compound, case, functional, remark, result
a-In2O3, "O atom (bonded to 4 In at 2.11 to 2.34 Å), quenched structure 6, no defects", r2SCAN with semicore states, such values missed their lab check; a learned potential made the glass, quadrupole coupling C_Q of ¹⁷O 4.42 MHz
amorphous indium gallium oxide with an atomic In:Ga ratio of 1:1, "O atom (bonded to 1 In and 2 Ga; 2.25 Å from the defect) at interstitial H (charge -1; as a hydroxyl; nearest metals Ga at 2.6 Å, In at 2.6 Å, In at 2.6 Å, Ga at 3.1 Å and In at 3.2 Å)", HSE06 on r2SCAN geometries, "such values missed their lab check; a learned potential made the glass; it may ionize in a larger cell; metals trap two of the electrons, and in HSE06 such forms are almost never as stable as charge +1; includes a lasting rearrangement of the glass", quadrupole coupling C_Q of ¹⁷O 5.60 MHz
amorphous gallium zinc oxide with an atomic Ga:Zn ratio of 1:1, "O atom (bonded to 2 Ga and 1 Zn at 1.87 to 1.94 Å), quenched structure 7, no defects", LAK on r2SCAN geometries, such values missed their lab check; a learned potential made the glass, quadrupole coupling C_Q of ¹⁷O -3.32 MHz
amorphous indium gallium oxide with an atomic In:Ga ratio of 2:1, "O atom (bonded to 3 In and 1 Ga; 3.35 Å from the defect) at interstitial H (charge +1; as a hydroxyl; nearest metals In at 2.5 Å, In at 2.6 Å, In at 2.8 Å, Ga at 2.8 Å and In at 3.1 Å)", LAK on r2SCAN geometries, such values missed their lab check; a learned potential made the glass, quadrupole coupling C_Q of ¹⁷O 3.60 MHz
amorphous oxide with a metal composition of In:Ga:Zn = 3:2:1, "O atom (bonded to 2 In and 1 Ga; 3.36 Å from the defect) at an O vacancy holding two H (charge 0; as two H on metals; the missing O was bonded to 2 In, 1 Ga and 1 Zn; nearest metals Zn at 1.7 Å, Ga at 2.0 Å, In at 2.8 Å, In at 2.8 Å and In at 3.2 Å)", r²SCAN, such values missed their lab check; a learned potential made the glass; includes a lasting rearrangement of the glass, quadrupole coupling C_Q of ¹⁷O 4.40 MHz; field-gradient asymmetry η 0.85
amorphous gallium zinc oxide with an atomic Ga:Zn ratio of 2:1, "O atom (bonded to 1 Ga and 2 Zn; 3.10 Å from the defect) at interstitial H (charge -1; as H on metal; nearest metals Ga at 1.6 Å, Zn at 2.1 Å, Zn at 2.8 Å, Ga at 2.9 Å and Zn at 3.5 Å)", r²SCAN, such values missed their lab check; a learned potential made the glass; usually not the lowest form at this charge; includes a lasting rearrangement of the glass, quadrupole coupling C_Q of ¹⁷O 5.73 MHz; field-gradient asymmetry η 0.63
amorphous In-Ga-Zn oxide (In:Ga:Zn = 1:4:1), "O atom (bonded to 2 In and 1 Ga; 3.80 Å from the defect) at interstitial H (charge +1; as a hydroxyl; nearest metals Ga at 2.3 Å, Ga at 2.6 Å, In at 2.7 Å, Zn at 3.0 Å and Ga at 3.2 Å)", r²SCAN, such values missed their lab check; a learned potential made the glass, quadrupole coupling C_Q of ¹⁷O 5.76 MHz; field-gradient asymmetry η 0.19
amorphous gallium zinc oxide with an atomic Ga:Zn ratio of 1:2, "O atom (bonded to 1 Ga and 2 Zn; to 1 Ga and 3 Zn without the defect; 2.89 Å from the defect) at interstitial H (charge +1; as a hydroxyl; nearest metals Zn at 2.4 Å, Zn at 2.5 Å, Zn at 2.6 Å, Zn at 3.2 Å and Zn at 3.2 Å)", HSE06 on r2SCAN geometries, such values missed their lab check; a learned potential made the glass, quadrupole coupling C_Q of ¹⁷O 5.90 MHz
amorphous oxide with a metal composition of In:Ga:Zn = 3:1:1, "O atom (bonded to 2 In and 1 Zn; to 2 In and 2 Zn without the defect; 2.99 Å from the defect) at an O vacancy with one H 3.9 Å away (charge -1; as H on metal; the missing O was bonded to 2 In and 1 Zn; the metals nearest to the vacant site are Ga at 1.1 Å, Zn at 1.8 Å, Zn at 2.0 Å, In at 3.3 Å and Zn at 3.4 Å)", HSE06 on r2SCAN geometries, "such values missed their lab check; a learned potential made the glass; it may ionize in a larger cell; metals trap two of the electrons, and in HSE06 such forms are almost never as stable as charge +1", quadrupole coupling C_Q of ¹⁷O -3.89 MHz
amorphous indium gallium oxide with an atomic In:Ga ratio of 3:1, "O atom (bonded to 4 In; 3.99 Å from the defect) at an O vacancy holding one H (charge +1; as H on metal; the missing O was bonded to 4 In; nearest metals In at 2.2 Å, In at 2.4 Å, In at 2.6 Å, In at 2.7 Å and Ga at 2.9 Å)", r²SCAN, such values missed their lab check; a learned potential made the glass, quadrupole coupling C_Q of ¹⁷O -2.87 MHz; field-gradient asymmetry η 0.52
amorphous Ga2O3, "O atom (bonded to 3 Ga; 1.62 Å from the defect) at interstitial H (charge +1; as a hydroxyl; nearest metals Ga at 2.4 Å, Ga at 2.4 Å, Ga at 2.6 Å, Ga at 2.7 Å and Ga at 3.4 Å)", r²SCAN, such values missed their lab check; a learned potential made the glass, quadrupole coupling C_Q of ¹⁷O -4.10 MHz; field-gradient asymmetry η 0.84
amorphous In-Ga oxide (In:Ga = 1:5), "O atom (bonded to 3 Ga at 1.88 to 1.96 Å), defect-free, quenched sample 6", r2SCAN with semicore states, such values missed their lab check; a learned potential made the glass, quadrupole coupling C_Q of ¹⁷O 5.71 MHz
amorphous In-Zn oxide (In:Zn = 1:5), "O atom (bonded to 4 Zn at 1.91 to 2.11 Å), defect-free, quenched sample 4", LAK on r2SCAN geometries, such values missed their lab check; a learned potential made the glass, quadrupole coupling C_Q of ¹⁷O 3.58 MHz
amorphous In-Ga-Zn oxide (In:Ga:Zn = 1:3:6), "O atom (bonded to 1 Ga and 2 Zn; 3.54 Å from the defect) at an O vacancy holding one H (charge -1; as H on metal; the missing O was bonded to 2 Ga and 2 Zn; nearest metals Zn at 1.8 Å, Zn at 2.2 Å, Ga at 2.7 Å, Ga at 3.1 Å and Ga at 3.4 Å)", LAK on r2SCAN geometries, "such values missed their lab check; a learned potential made the glass; it may ionize in a larger cell; metals trap two of the electrons, and in HSE06 such forms are almost never as stable as charge +1; the sign means little, as η is near 1", quadrupole coupling C_Q of ¹⁷O 4.04 MHz
amorphous indium zinc oxide with an atomic In:Zn ratio of 2:1, "O atom (bonded to 4 In; 3.45 Å from the defect) at interstitial H (charge -1; as a hydroxyl; nearest metals In at 2.2 Å, In at 2.5 Å, Zn at 2.5 Å, In at 2.9 Å and Zn at 3.2 Å)", HSE06 on r2SCAN geometries, "such values missed their lab check; a learned potential made the glass; it may ionize in a larger cell; metals trap two of the electrons, and in HSE06 such forms are almost never as stable as charge +1", quadrupole coupling C_Q of ¹⁷O 2.57 MHz
amorphous indium zinc oxide with an atomic In:Zn ratio of 5:1, "O atom (bonded to 2 In and 2 Zn; 3.82 Å from the defect) at two interstitial H from a split H2 (charge 0; as one H on metal and a hydroxyl; the metals nearest to either H are In at 1.8 Å, Zn at 2.3 Å, In at 2.6 Å, In at 2.8 Å and In at 3.2 Å)", HSE06 on r2SCAN geometries, such values missed their lab check; a learned potential made the glass, quadrupole coupling C_Q of ¹⁷O -1.56 MHz
amorphous In-Zn oxide (In:Zn = 1:2), "O atom (bonded to 2 In and 1 Zn; to 2 In and 2 Zn without the defect; 2.84 Å from the defect) at an O vacancy holding one H (charge -1; as H on metal; the missing O was bonded to 3 Zn; nearest metals Zn at 1.7 Å, Zn at 1.7 Å, Zn at 2.8 Å, Zn at 3.1 Å and In at 3.1 Å)", LAK on r2SCAN geometries, "such values missed their lab check; a learned potential made the glass; it may ionize in a larger cell; metals trap two of the electrons, and in HSE06 such forms are almost never as stable as charge +1; includes a lasting rearrangement of the glass", quadrupole coupling C_Q of ¹⁷O 3.36 MHz
amorphous oxide with a metal composition of In:Ga:Zn = 1:3:2, "O atom (bonded to 3 Ga; 2.76 Å from the defect) at an O vacancy (charge +2; the missing O was bonded to 2 Ga and 1 Zn; nearest metals Ga at 2.0 Å, Zn at 2.2 Å, Ga at 2.2 Å, Ga at 2.9 Å and Ga at 2.9 Å)", HSE06 on r2SCAN geometries, such values missed their lab check; a learned potential made the glass, quadrupole coupling C_Q of ¹⁷O 6.19 MHz
amorphous oxide with a metal composition of In:Ga:Zn = 2:3:1, "O atom (bonded to 2 Ga; to 1 In and 2 Ga without the defect; 3.29 Å from the defect) at an O vacancy (charge +2; the missing O was bonded to 1 In and 2 Ga; nearest metals Ga at 2.2 Å, In at 2.2 Å, Ga at 2.8 Å, Zn at 3.0 Å and In at 3.1 Å)", LAK on r2SCAN geometries, such values missed their lab check; a learned potential made the glass, quadrupole coupling C_Q of ¹⁷O 5.21 MHz
amorphous indium zinc oxide with an atomic In:Zn ratio of 1:3, "O atom (bonded to 2 In and 1 Zn; to 2 In and 2 Zn without the defect; 3.33 Å from the defect) at interstitial H (charge +1; as a hydroxyl; nearest metals Zn at 2.4 Å, In at 2.5 Å, Zn at 2.5 Å, In at 2.6 Å and Zn at 3.0 Å)", HSE06 on r2SCAN geometries, such values missed their lab check; a learned potential made the glass, quadrupole coupling C_Q of ¹⁷O 3.00 MHz
"a-InGaZnO4 (low density, 4.75 g/cc)", "O atom (bonded to 2 In and 1 Zn; 2.97 Å from the defect) at an O vacancy (charge 0; the missing O was bonded to 2 In and 1 Ga; nearest metals Ga at 1.4 Å, In at 2.0 Å, In at 2.0 Å, Ga at 3.1 Å and Zn at 3.1 Å)", r²SCAN, such values missed their lab check; a learned potential made the glass, quadrupole coupling C_Q of ¹⁷O 4.92 MHz; field-gradient asymmetry η 0.36
amorphous In-Ga-Zn oxide (In:Ga:Zn = 4:1:1), "O atom (bonded to 3 In and 1 Zn; 3.24 Å from the defect) at interstitial H (charge -1; as a hydroxyl; nearest metals Zn at 2.4 Å, In at 2.7 Å, In at 3.1 Å, Ga at 3.1 Å and Ga at 3.2 Å)", HSE06 on r2SCAN geometries, "such values missed their lab check; a learned potential made the glass; it may ionize in a larger cell; metals trap two of the electrons, and in HSE06 such forms are almost never as stable as charge +1; includes a lasting rearrangement of the glass", quadrupole coupling C_Q of ¹⁷O -2.54 MHz
amorphous oxide with a metal composition of In:Ga:Zn = 1:2:1, "O atom (bonded to 1 In, 1 Ga and 1 Zn; 3.85 Å from the defect) at interstitial H (charge +1; as a hydroxyl; nearest metals In at 2.6 Å, Zn at 2.7 Å, In at 2.8 Å, Zn at 2.9 Å and In at 3.0 Å)", r²SCAN, such values missed their lab check; a learned potential made the glass, quadrupole coupling C_Q of ¹⁷O 4.57 MHz; field-gradient asymmetry η 0.41
amorphous gallium zinc oxide with an atomic Ga:Zn ratio of 1:5, "O atom (bonded to 1 Ga and 3 Zn at 1.94 to 2.05 Å), quenched structure 3, no defects", LAK on r2SCAN geometries, such values missed their lab check; a learned potential made the glass, quadrupole coupling C_Q of ¹⁷O -2.45 MHz